DFT results

Pd9Au2Sn [P4/mmm] by r²SCAN -> electric field gradient Vzz at Au 0.99 ×10²¹ V/m², electric field gradient asymmetry η at the gold nucleus 0.00, unsigned quadrupole coupling constant (QCC) of Au 13.1 MHz, highest nuclear quadrupole resonance frequency of gold 6.53 MHz
CeAlH₆ [R3̄] by r²SCAN -> Ce magnetic moment 0.91 Bohr magnetons
TiNi₄As₂ [P4₂/mnm] by r²SCAN -> TC 36 K, magnetic transition temperature from mean-field theory (MFT) 41 K, Weiss temperature θW 41 K, total magnon bandwidth W_mag 36 meV
TaIrAl [I4mm] by r²SCAN -> electric field gradient Vzz at Ir 2.30 ×10²¹ V/m², electric field gradient asymmetry η at the iridium nucleus 0.00
CaMgIrGe2 [I-4m2], 193Ir Mössbauer spectrum by r²SCAN -> quadrupole splitting (QS) at the Ir site -0.38 mm/s, electric field gradient Vzz at Ir -2.47 ×10²¹ V/m², electric field gradient asymmetry η at the iridium nucleus 0.00
TaIr₂Zn [Pmmm] by r²SCAN -> electric field gradient asymmetry η at the tantalum nucleus 0.04, electric field gradient Vzz at Ir 17.7 ×10²¹ V/m², electric field gradient asymmetry η at the iridium nucleus 0.01
Fe₂(C₂O₄)(HPO₄)₂·2H₂O [P1̄] by r2SCAN + spin-orbit coupling -> magnetocrystalline anisotropy energy per unit volume 0.056 MJ/m³, E_MAE 0.046 meV per magnetic atom
MnFeAl4 [P4/mmm] by r2SCAN + spin-orbit coupling -> Mn orbital magnetic moment (spin quantization axis along c) 0.022 Bohr magnetons, Fe orbital magnetic moment (spin quantization axis along c) 0.026 Bohr magnetons, manganese orbital moment m_orb for S ∥ a 0.027 Bohr magnetons, iron orbital moment m_orb for S ∥ a 0.025 Bohr magnetons
Ni₂InO₄ [Fd3̄m] by r2SCAN+U -> spectral reflectance R(λ) at 450 nm 10 %, spectral reflectance R(λ) at 550 nm 7 %, spectral reflectance R(λ) at 633 nm 33 %, spectral reflectance R(λ) at 650 nm 51 %
NbCoRhCu [F4̄3m] by r²SCAN -> Néel temperature 191 K, total magnon bandwidth W_mag 181 meV, fastest spin-wave speed 79 km/s
BaCa₂Sb₂ [P3̄m1] by r2SCAN + spin-orbit coupling (remark: The undoped crystal's own electrons and holes change the coefficient by 10 μV/K or more up to 10¹⁸ per cm³ at 900 K, and the second set's often at heavier doping and lower temperature too. Those values hang on the gap, and on giving electrons and holes the same relaxation time. r2SCAN usually makes a gap too narrow. HSE06 gives these bands a gap of 1.62 eV) -> intrinsic Saa(600 K) -874 uV/K, intrinsic Seebeck coefficient along the c axis at 600 K -177 uV/K
Y₂RhAu [Amm2], 197Au Mössbauer spectrum by r²SCAN -> quadrupole splitting (QS) at the Au site -2.07 mm/s, electric field gradient Vzz at Au -18.3 ×10²¹ V/m², electric field gradient asymmetry η at the gold nucleus 0.65